{"formula": "Tl2AgPaS4", "sg": "P2/m", "xc": "r2SCAN+rVV10", "hole mass (at 16° from [10−1]) [m_e]": 0.32, "hole mass (along b) [m_e]": 0.68, "hole mass (at 4° from [101]) [m_e]": 0.95}
{"formula": "SrAuIn2", "sg": "#63", "xc": "r²SCAN", "states at the Fermi level per eV per atom of its element (Sr 4d)": 0.35, "states at the Fermi level per eV per atom of its element (Au 5d)": 0.050, "states at the Fermi level per eV per atom of its element (In 5s)": 0.052, "states at the Fermi level per eV per atom of its element (In 5p)": 0.30}
{"formula": "Mn3Co", "sg": "Immm", "xc": "r²SCAN", "mean Bader basin volume (Mn) [Å³]": 12.6, "mean Bader basin volume (Co) [Å³]": 14.0}
{"formula": "GaCrTeO6", "sg": "#102", "xc": "r2SCAN+U", "mean Bader basin volume (Ga) [Å³]": 6.9, "mean Bader basin volume (Cr) [Å³]": 7.7, "mean Bader basin volume (Te) [Å³]": 8.5, "mean Bader basin volume (O) [Å³]": 11.8}